| formula | space group | system | experiment | method | result |
|---|---|---|---|---|---|
| BVO | P-4 | (0 0 1) surface plane | - | r²SCAN | surface energy 0.34 J/m² |
| Al2Pd | Fm-3m | - | - | r²SCAN | volume 17.1 Å³ per atom |
| Mn4Mg35GeO40 | Cm | - | - | r2SCAN+U | energy above competing phases 43 meV/atom |
| Sc14Pb2N10S3 | P-6m2 | - | - | r²SCAN | flatness of the equilibrium shape 3.51; share of the equilibrium shape on its main form of face 66 %; mean surface energy of the equilibrium shape 0.73 J/m²; formation energy of a 5 nm particle -1.823 eV per atom; sphericity of the equilibrium shape 0.68 |
| Be2AsI | I-42d | - | - | r²SCAN | formation energy -0.27 eV per atom |
| ordered Hf0.5Zr3.5Si5Se | Amm2 | - | - | r2SCAN, for its lowest face | surface energy 0.26 J/m²; work function 4.92 eV |
| CuAu-I ordered InGaAs2 | P-4m2 | - | Ga0.5In0.5As (alloy, F-43m): band gap = 0.81 eV | r2SCANh | calculated least direct gap 0.78 eV; density 5.48 g/cm³; energy above competing phases 24 meV/atom |
| ε1-copper germanide | Pmmn | (2 0 1) surface plane | - | r²SCAN | surface energy 1.06 J/m² |
| Ga2Se5 | C2/m | - | - | r2SCAN+rVV10 | bulk modulus 24 GPa |
| Al2ZnSiN4 | I-42m | - | - | HSE | formation energy -1.18 eV per atom |
| alpha-V3S | - | (1 1 0) surface plane | - | r²SCAN | work function 3.49 eV |
| KMn2(PO4)3 | R-3c | - | - | r2SCAN+U | formation energy -2.27 eV per atom |
| Mo2KO5 | P-1 | - | - | r2SCANh | calculated band gap 0.00 eV |
| NbCuSe2 | Pnma | spin polarisation off | - | r2SCAN+rVV10 | formation energy -0.70 eV per atom |
| Na3HI2 | Pnma | - | - | r2SCAN+rVV10 | formation energy -1.04 eV per atom |
| RaSiO3 | C2/c | - | - | r²SCAN | bulk modulus 63 GPa |
| actinium | Fm-3m | (1 1 1) surface plane | - | r²SCAN | surface energy 0.63 J/m² |
| AlCu2Te3 | Cmc21 | - | - | GGA-PBEsol | bulk modulus 59 GPa |
| Zr5Pt2In4 | Pbam | (120) surface | - | r²SCAN | surface energy 1.52 J/m² |
| silver chloride | P63/mmc | - | AgCl (Fm-3m): band gap = 3.25 eV | rev-vdW-DF2 | calculated band gap 1.17 eV |
| FeB3 | P21/m | - | - | r²SCAN | shear modulus 236 GPa; Young's modulus 555 GPa |
| Al8Rh10CsTe2 | P4/mmm | - | - | r²SCAN | shear modulus 60 GPa; Young's modulus 147 GPa |
| CrAlFeO4 | Imma | - | - | r²SCAN | overpotential of oxygen evolution 1.17 V; free energy of the step from OH to O 1.06 eV; free energy of adsorbed OH -0.19 eV |
| Pd2AcAs2 | I4/mmm | - | - | r²SCAN | formation energy -0.97 eV per atom |